First-principles data

| Formula | Symmetry | System | Method | Remark | Result | experiment |
|---|---|---|---|---|---|---|
| Ti3Zn2Cd | Cmmm | on the lattice of Ti3Zn2Ga | HSE | - | lowest optical phonon at the zone centre (negative if imaginary) 129.2 cm⁻¹ | - |
| Sc6GaN7 | Immm | - | r²SCAN | without LO-TO splitting | top optical phonon 681 cm⁻¹ | - |
| KNO2 | Imm2 | - | RPA@r2SCAN | - | energy of formation -0.96 eV per atom | KNO2 (phase not stated): formation enthalpy = -88.5 kcal/mol (298 K) |
| ordered Sc0.75In0.25N | Pmmm | (010) in-plane biaxial strain of +2.4% | HSE | - | theoretical smallest direct gap 1.761 eV | - |
| ordered SnS0.5Se1.5 | P-1 | - | r2SCAN+rVV10 | without LO-TO splitting | top optical phonon 297 cm⁻¹ | - |
| Ba2ScVO6 | Fm-3m | - | PET-OMAD-S (machine-learned potential) | - | longitudinal speed of sound in a polycrystal 6.888 km/s; transverse speed of sound in a polycrystal 4.014 km/s; elastic Debye temperature 566.6 K | - |
| D019 Fe3Sn | - | strained +3.6% in shear between [11-20] and [0001] | LDA | - | theoretical band gap 0.00 eV | - |
| SrMg5As4 | P-3m1 | - | GGA-PBEsol | - | elastic constant C13 28.34 GPa; elastic constant C33 91.43 GPa; elastic constant C44 31.83 GPa; Poisson's ratio (Hill average) 0.267; longitudinal speed of sound in a polycrystal 5.018 km/s; transverse speed of sound in a polycrystal 2.828 km/s | - |
| Ba2CuO2F2 | I4/mmm | - | WC | - | elastic constant C33 142.7 GPa; elastic constant C44 26.51 GPa; Poisson's ratio (Hill average) 0.307; longitudinal speed of sound in a polycrystal 4.856 km/s; transverse speed of sound in a polycrystal 2.560 km/s; elastic Debye temperature 339.9 K | - |
| TaW2MoP4 | P-6m2 | - | PBEsol+DMFT | - | largest lasting moment of a d shell in the paramagnet 0.077 μB; largest instantaneous moment of a d shell 1.719 μB; mass enhancement of the quasiparticles 1.025 | - |
| Pb6S5Te | C2/m | - | r²SCAN | - | theoretical smallest direct gap 0.722 eV | - |
| KInS2 | R3m | - | GGA-PBEsol | - | shear modulus (Hill average) 25.28 GPa; Young's modulus (Hill average) 64.51 GPa; elastic constant C11 86.42 GPa; elastic constant C12 37.90 GPa; elastic constant C13 23.39 GPa | - |
| B3 BeS | - | (110) in-plane biaxial strain of -0.75% | PBEsol on HSE06 bands + SOC | - | electron mobility at 300 K (mean over directions) 541.6 cm²/(V s); electron mobility at 300 K (in the strained plane, on average) 484.3 cm²/(V s); electron mobility at 300 K (normal to the strained plane) 656.4 cm²/(V s); hole mobility at 300 K (mean over directions) 165.6 cm²/(V s); hole mobility at 300 K (in the strained plane, on average) 204.7 cm²/(V s); hole mobility at 300 K (normal to the strained plane) 87.39 cm²/(V s) | - |
| ZrIr2Zn | P4/mmm | - | LDA | - | volume 14.8 Å³ per atom | - |
| Hf3SiC | Pm-3m | - | r²SCAN | - | energy of formation -0.42 eV per atom | - |
| Na2CuSbS4 | I-42m | - | GGA-PBEsol | - | energy of formation -0.53 eV per atom | - |
| Hf2PtS6 | P-3m1 | - | r2SCAN+D3(BJ) | - | lattice constant a 3.596 Å; lattice constant c 16.98 Å; density 6.504 g/cm³; mean distance to the nearest neighbour 2.488 Å | - |
| Hf2S2SeTe | P3m1 | - | vdW-DF3-opt1 | - | energy of formation -1.41 eV per atom | - |
| MoVC | I-42d | - | HSE | - | density of states within about 0.4 eV of the Fermi level 0.510 states/eV per atom | - |
| CdSnGeZnO4 | Pm | - | MACE-MPA-0 (machine-learned potential) | - | volume 16.2 Å³ per atom | - |
| TaRu5Si4 | P4/mmm | +1.5% biaxial strain in the (110) plane, other dimensions held | GGA-PBEsol | - | density of states within about 0.2 eV of the Fermi level 0.393 states/eV per atom; mean in-plane stress, positive in tension 8.477 GPa | - |
| perovskite BiInO3 | Pna21 | (001) in-plane biaxial strain of -1.2% | r²SCAN | - | longest distance from In to its first shell of neighbours 2.348 Å; strain normal to the (001) plane 1.875 % | - |
| Mo4N3 | I4/mmm | on the lattice of Nb4N3 | GGA-PBEsol | without LO-TO splitting | top optical phonon 551 cm⁻¹ | - |
| Ba2IrZnO6 | Fm-3m | - | LDA (VWN) | not the ground state | net moment 0.24 μB per atom | - |
| Bi2O2S | Pnnm | [001] axis strained uniaxially by -0.5% | HSE | - | theoretical band gap 1.60 eV | - |
| LiZrSe2 | P-3m1 | [0001] axis strained uniaxially by -1.5% | GGA-PBEsol | - | theoretical band gap 0.00 eV | - |
| corundum-type V2O3 | - | [0001] axis strained uniaxially by +2.4% | PBEsol+DMFT | - | largest lasting moment of a d shell in the paramagnet 1.555 μB; largest instantaneous moment of a d shell 2.042 μB; mass enhancement of the quasiparticles 4.557 | - |
| In2Ga2AsBi3 | Pmm2 | - | r²SCAN | - | density of states within about 0.2 eV of the Fermi level 0.065 states/eV per atom | - |
| Ti3TaZn2 | P-3m1 | - | r²SCAN | - | energy of formation -0.11 eV per atom | - |
| TaAg2In | P4mm | at the lattice parameters of ZrAg2In | GGA-PBEsol | - | resistivity at 300 K 27.6 μΩ cm | - |
| ordered Ta1.5Nb0.5W | P4/mmm | - | MS-PBEl | - | energy of formation -0.06 eV per atom | - |
| β-Mg2Si | - | - | HSE | - | theoretical smallest direct gap 2.532 eV | smallest direct gap = 2.17 eV |